Computed values

Formula; Symmetry; Functional; Remark; Heat of formation [eV atom⁻¹]; measured
antiperovskite PbSr3O; -; GGA-PBE; -; -1.45; -
LaRbF4; R-3m; PET-MAD-S 1.6+D3(BJ) (machine-learned potential); -; -4.03; -
rocksalt hafnium carbide; Fm-3m; GGA-PBEsol; -; -1.02; formation enthalpy -54.2 kcal/mol (298 K)
scheelite lutetium orthovanadate; -; vdW-DF2; doubtful: it includes the strain energy of another functional's geometry; -3.25; -